PBEsol on r2SCAN geometries gives Os_Ir at the ISF on the (111) plane in Ir (space group Fm-3m, No. 225) (remark: not checked against measurements) a ΔE_seg (site adjacent to the fault plane, nearest position, negative = segregation favored) of -0.076 eV.

r2SCAN (VASP) gives Ca_Ru at the ISF on the (111) plane in Ru (space group Fm-3m, No. 225) (remark: not checked against measurements; the reference site may not be converged) a ΔE_seg (site adjacent to the fault plane, nearest position, negative = segregation favored) of 0.848 eV and a minimum segregation energy among sites near the fault, negative if attractive of -0.131 eV.